| Compound | Space group | Case | Theory | Remark | Shortest Mo–N interatomic distance [angstrom] | Mo–N distance (2nd to 4th nearest N atoms) [angstrom] |
|---|---|---|---|---|---|---|
| wurtzite InN | P63mc | Mo on In's site, charge +3 | GGA-PBEsol | from a small supercell, whose images affect the defect strongly | 1.87 | 1.89 |